First-principles data

r2SCAN with half a core hole run on amorphous In-Ga oxide (In:Ga = 1:2), O atom (of a hydroxyl; neighbours Ga at 1.87 Å (which has 4 O), Ga at 2.20 Å (5 O), Ga at 2.31 Å (5 O); H at 1.008 Å; 1.01 Å from the defect) at interstitial H (charge +1; as a hydroxyl; nearest metals Ga at 2.2 Å, Ga at 2.4 Å, Ga at 2.7 Å, Ga at 2.7 Å and Ga at 2.8 Å), 1 eV broadening, energy scale calibrated to ZnO's measured peak (remark: such values missed their lab check; a learned potential made the glass; includes a lasting rearrangement of the glass) finished: onset of the O K-edge absorption (where the cross-section reaches 0.25 Mb) = 534.36 eV, centroid of the O K-edge absorption (over 528 to 548 eV) = 540.42 eV, peak energy of the O K-edge absorption (1st of 3 peaks) = 536.1 eV, peak energy of the O K-edge absorption (2nd of 3 peaks) = 539.4 eV, peak energy of the O K-edge absorption (3rd of 3 peaks) = 547.2 eV
r2SCAN with half a core hole run on a-GaZnO (Ga:Zn = 5:1), O atom (neighbours Ga at 1.82 Å (which has 4 O), Ga at 1.92 Å (5 O), Ga at 1.98 Å (5 O)), pristine, quenched model 6, 1 eV broadening, energies calibrated against the measured ZnO peak (remark: such values missed their lab check; a learned potential made the glass) finished: onset of the O K-edge absorption (where the cross-section reaches 0.25 Mb) = 532.67 eV, centroid of the O K-edge absorption (over 528 to 548 eV) = 539.31 eV, peak energy of the O K-edge absorption (1st of 3 peaks) = 535.0 eV, peak energy of the O K-edge absorption (2nd of 3 peaks) = 539.7 eV, peak energy of the O K-edge absorption (3rd of 3 peaks) = 542.7 eV
r2SCAN with a full core hole run on a-InGaZnO4 at a low density of 5.24 g/cm³, O atom (neighbours Ga at 1.81 Å (which has 4 O), Ga at 1.85 Å (4 O), In at 2.08 Å (5 O)), pristine, quenched model 5, 1 eV broadening, energies calibrated against the measured ZnO peak (remark: such values missed their lab check; a learned potential made the glass) finished: onset of the O K-edge absorption (where the cross-section reaches 0.25 Mb) = 532.68 eV, centroid of the O K-edge absorption (over 528 to 548 eV) = 538.75 eV, peak energy of the O K-edge absorption (1st of 3 peaks) = 534.5 eV, peak energy of the O K-edge absorption (2nd of 3 peaks) = 537.8 eV, peak energy of the O K-edge absorption (3rd of 3 peaks) = 543.3 eV
LAK with a full core hole on r2SCAN geometries run on a-GaZnO (Ga:Zn = 2:1), mean spectrum of 8 random O atoms, pristine, quenched model 4, 1 eV broadening, energies calibrated against the measured ZnO peak (remark: such values missed their lab check; a learned potential made the glass) finished: onset of the O K-edge absorption (where the cross-section reaches 0.25 Mb) = 532.50 eV, centroid of the O K-edge absorption (over 528 to 548 eV) = 538.69 eV, peak energy of the O K-edge absorption (the only peak) = 534.5 eV
r2SCAN with half a core hole run on a-InZnO (In:Zn = 5:1), O atom (neighbours In at 2.11 Å (which has 5 O), In at 2.14 Å (5 O), In at 2.20 Å (5 O); 3.22 Å from the defect) at an O vacancy (charge +2; the missing O was bonded to 3 In; nearest metals In at 2.3 Å, In at 2.5 Å, In at 3.0 Å, In at 3.6 Å and In at 3.7 Å), broadening of 1 eV, energy axis shifted so the ZnO peak matches experiment (remark: such values missed their lab check; a learned potential made the glass; includes a lasting rearrangement of the glass) finished: onset of the O K-edge absorption (where the cross-section reaches 0.25 Mb) = 530.75 eV, centroid of the O K-edge absorption (over 528 to 548 eV) = 538.07 eV, peak energy of the O K-edge absorption (1st of 5 peaks) = 531.9 eV, peak energy of the O K-edge absorption (2nd of 5 peaks) = 533.4 eV, peak energy of the O K-edge absorption (3rd of 5 peaks) = 535.2 eV, peak energy of the O K-edge absorption (4th of 5 peaks) = 536.8 eV
LAK with a full core hole on r2SCAN geometries run on amorphous Ga-Zn oxide (Ga:Zn = 1:5), O atom (neighbours Ga at 1.82 Å (which has 4 O), Zn at 1.99 Å (4 O), Zn at 2.07 Å (4 O), Zn at 2.10 Å (4 O)), defect-free, quenched sample 5, 1 eV broadening, energy scale calibrated to ZnO's measured peak (remark: such values missed their lab check; a learned potential made the glass) finished: onset of the O K-edge absorption (where the cross-section reaches 0.25 Mb) = 532.38 eV, centroid of the O K-edge absorption (over 528 to 548 eV) = 538.67 eV, peak energy of the O K-edge absorption (1st of 3 peaks) = 534.8 eV, peak energy of the O K-edge absorption (2nd of 3 peaks) = 538.2 eV, peak energy of the O K-edge absorption (3rd of 3 peaks) = 545.7 eV
r2SCAN with a full core hole run on a-InZnO (In:Zn = 1:2), O atom (neighbours Zn at 1.91 Å (which has 3 O), Zn at 1.95 Å (4 O), Zn at 2.00 Å (4 O), Zn at 2.07 Å (5 O); 2.73 Å from the defect) at an O vacancy (charge 0; the missing O was bonded to 1 In and 3 Zn; nearest metals In at 1.9 Å, Zn at 2.0 Å, Zn at 2.5 Å, Zn at 2.6 Å and Zn at 3.3 Å), broadening of 1 eV, energy axis shifted so the ZnO peak matches experiment (remark: such values missed their lab check; a learned potential made the glass; the structure isn't a minimum in HSE06; includes a lasting rearrangement of the glass) finished: onset of the O K-edge absorption (where the cross-section reaches 0.25 Mb) = 532.15 eV, centroid of the O K-edge absorption (over 528 to 548 eV) = 538.69 eV, peak energy of the O K-edge absorption (1st of 3 peaks) = 533.6 eV, peak energy of the O K-edge absorption (2nd of 3 peaks) = 535.1 eV, peak energy of the O K-edge absorption (3rd of 3 peaks) = 540.9 eV
LAK with a full core hole on r2SCAN geometries run on a-InZnO (In:Zn = 1:5), O atom (neighbours Zn at 1.96 Å (which has 4 O), Zn at 2.03 Å (4 O), Zn at 2.03 Å (4 O), In at 2.16 Å (5 O)), quenched structure 6 without defects, reorganized into a lower-energy form, spectrum broadened by 1 eV, energy scale aligned using the measured ZnO peak (remark: such values missed their lab check; a learned potential made the glass) finished: onset of the O K-edge absorption (where the cross-section reaches 0.25 Mb) = 531.81 eV, centroid of the O K-edge absorption (over 528 to 548 eV) = 538.67 eV, peak energy of the O K-edge absorption (1st of 4 peaks) = 533.8 eV, peak energy of the O K-edge absorption (2nd of 4 peaks) = 536.5 eV, peak energy of the O K-edge absorption (3rd of 4 peaks) = 539.0 eV, peak energy of the O K-edge absorption (4th of 4 peaks) = 543.3 eV
LAK with a full core hole on r2SCAN geometries run on amorphous mixed oxide of indium, gallium and zinc in the atomic proportions 2:1:3, O atom (of a hydroxyl; neighbours In at 2.16 Å (which has 6 O), In at 2.22 Å (5 O), Zn at 2.28 Å (5 O); H at 0.964 Å; 0.96 Å from the defect) at interstitial H (charge +1; as a hydroxyl; nearest metals In at 2.7 Å, In at 2.8 Å, Zn at 2.8 Å, Zn at 2.8 Å and Ga at 3.1 Å), broadening of 1 eV, energy axis shifted so the ZnO peak matches experiment (remark: such values missed their lab check; a learned potential made the glass; includes a lasting rearrangement of the glass) finished: onset of the O K-edge absorption (where the cross-section reaches 0.25 Mb) = 533.20 eV, centroid of the O K-edge absorption (over 528 to 548 eV) = 539.19 eV, peak energy of the O K-edge absorption (1st of 2 peaks) = 534.8 eV, peak energy of the O K-edge absorption (2nd of 2 peaks) = 539.9 eV
LAK with a full core hole on r2SCAN geometries run on amorphous In-Ga oxide (In:Ga = 1:5), O atom (neighbours Ga at 1.81 Å (which has 4 O), Ga at 1.84 Å (4 O), In at 2.25 Å (6 O)), defect-free, quenched sample 8, 1 eV broadening, energy scale calibrated to ZnO's measured peak (remark: such values missed their lab check; a learned potential made the glass) finished: onset of the O K-edge absorption (where the cross-section reaches 0.25 Mb) = 532.52 eV, centroid of the O K-edge absorption (over 528 to 548 eV) = 538.63 eV, peak energy of the O K-edge absorption (the only peak) = 537.2 eV
r2SCAN with a full core hole run on amorphous mixed oxide of indium, gallium and zinc in the atomic proportions 1:3:6, O atom (neighbours Ga at 1.84 Å (which has 4 O), Ga at 1.89 Å (4 O), Zn at 2.01 Å (5 O)), pristine, quenched model 5, 1 eV broadening, energies calibrated against the measured ZnO peak (remark: such values missed their lab check; a learned potential made the glass) finished: onset of the O K-edge absorption (where the cross-section reaches 0.25 Mb) = 532.24 eV, centroid of the O K-edge absorption (over 528 to 548 eV) = 538.56 eV, peak energy of the O K-edge absorption (1st of 2 peaks) = 537.9 eV, peak energy of the O K-edge absorption (2nd of 2 peaks) = 542.1 eV
r2SCAN with a full core hole run on amorphous Ga-Zn oxide (Ga:Zn = 1:1), O atom (neighbours Ga at 1.81 Å (which has 4 O), Ga at 1.85 Å (4 O), Zn at 1.98 Å (5 O)), defect-free, quenched sample 1, 1 eV broadening, energy scale calibrated to ZnO's measured peak (remark: such values missed their lab check; a learned potential made the glass) finished: onset of the O K-edge absorption (where the cross-section reaches 0.25 Mb) = 532.47 eV, centroid of the O K-edge absorption (over 528 to 548 eV) = 538.70 eV, peak energy of the O K-edge absorption (1st of 2 peaks) = 536.8 eV, peak energy of the O K-edge absorption (2nd of 2 peaks) = 540.5 eV